DFT results

Crystal  System  Functional  Remark  net growth per cycle of ruthenium at a deposition temperature of 200 °C [atoms/nm²]
AB-type thermal Ru ALD on Ru(10-15) (A = Ru(EtPh)(chd), B = H2O)  doses: 10 Pa for 2 s then 100 Pa for 10 s, with 5 s purges, PhEt: ethylbenzene, chd: 1,3-cyclohexadiene  a mean-field microkinetic model on optB88-vdW//rev-vdW-DF2 (worse than guessing on published processes)  this model missed its lab check; every site acts as a step edge in the model; the precursor already loosens a ligand as it lands; the model has no sink for the precursor's carbon, so any that stays limits growth; unlimited, CVD-like growth from an endless supply of gas  7.4